At the r2SCAN level, triclinic Na4WO5 (P-1) shows a highest polar longitudinal frequency of 796 cm-1. According to r2SCAN+U and HSE06, triclinic SrLaMnSnO6 (P1) has a highest polar longitudinal frequency of 720 cm-1.